Task: estimate the DFT (LDA) result for cesium rubidium tin oxide (CsRbSn$_{2}$O$_{3}$) in R$\bar{3}$m, #166.
Answer: hole mass (harmonic mean over directions) 0.218 m_e, shear modulus (Hill average) 23.18 GPa, Young's modulus (Hill average) 55.28 GPa, elastic constant C11 89.01 GPa and elastic constant C12 26.13 GPa

Q: What does DFT-PBEsol give for the Ti-Pd-Zn compound TiPd$_{2}$Zn in I4/mmm, #139?
A: The elastic constant C13 is 145.8 GPa, the elastic constant C33 is 258.2 GPa, the elastic constant C44 is 85.33 GPa, the Drude plasma energy (mean over directions) is 1.818 eV, the Drude plasma energy (in the basal plane) is 1.861 eV and the Drude plasma energy (along c) is 1.729 eV.

Task: estimate the vdW-DF-C09 result for PbMnF6 in R-3m.
Answer: largest spin moment on one atom 2.631 μB

Task: estimate the DFT-r2SCAN result for the Zn-Pd-Ag compound Zn$_{3}$PdAg in C2/c, #15.
Answer: shortest distance from Zn to its first shell of neighbours 2.618 Å and longest distance from Zn to its first shell of neighbours 3.048 Å

Q: What does DFT-PBEsol give for the Pd-In-Sn compound PdInSn in F$\bar{4}$3m, #216 (remark: without LO-TO splitting)?
A: The highest zone-center phonon is 150 cm-1.

Q: What does rVV10 give for indium aluminum phosphide (InAlP$_{2}$) in I$\bar{4}$2d, #122 (+1.5% biaxial strain in the (001) plane)?
A: The volume is 23.9 Å³/atom.

Q: What does DFT-r2SCAN give for titanium molybdenum silicide (TiMoSi) in Ima2, #46?
A: The formation energy is -0.58 eV/atom.

Task: estimate the DFT-HSE06 result for the V-Co-Ni compound V$_{2}$Co$_{3}$Ni in Cmmm, #65 (at 10 GPa).
Answer: density of states within about 0.2 eV of the Fermi level 0.657 states/eV per atom